Task: estimate the DFT-r2SCAN result for tetragonal Y5PdTe4 (I4/m, No. 87).
Answer: density of states within about 0.2 eV of the Fermi energy 0.727 states/eV per atom

Q: What does MS0 give for a (1 0 0)-oriented tetragonal HfNbAu surface (P4/nmm, No. 129) (3.4 Å slab)?
A: The density of states within about 0.2 eV of the Fermi energy is 0.897 states/eV per atom.

Q: What does DFT (LDA) give for SnTe3 (P4/nmm)?
A: The density of states within about 0.2 eV of the Fermi energy is 0.451 states/eV per atom.

Q: What does DFT-r2SCAN give for the (100) surface of YbNi2B2C (I4/mmm) (5.2 Å film) (remark: doubtful)?
A: The density of states within about 0.2 eV of the Fermi energy is 0.822 states/eV per atom.

Task: estimate the r2SCAN+SOC result for orthorhombic SrMgPtGa2 (Imm2, No. 44).
Answer: density of states within about 0.2 eV of the Fermi energy 0.506 states/eV per atom

Task: estimate the DFT-r2SCAN result for a (1 1 0)-oriented tetragonal Ti5WMn4 surface (P4/mmm, No. 123) (8.4 Å slab) (remark: doubtful).
Answer: density of states within about 0.2 eV of the Fermi energy 0.991 states/eV per atom, spin polarization near the Fermi level -32.04 % and maximum site-projected spin moment 3.294 Bohr magnetons

Q: What does DFT-r2SCAN give for a (1 1 0)-oriented orthorhombic Ag9Cu surface (Pmmm, No. 47) (9.3 Å slab) (remark: doubtful)?
A: The density of states within about 0.2 eV of the Fermi energy is 0.398 states/eV per atom.

Q: What does OFR2 give for tetragonal InAl8 (I4/mmm, No. 139)?
A: The density of states within about 0.2 eV of the Fermi energy is 0.424 states/eV per atom.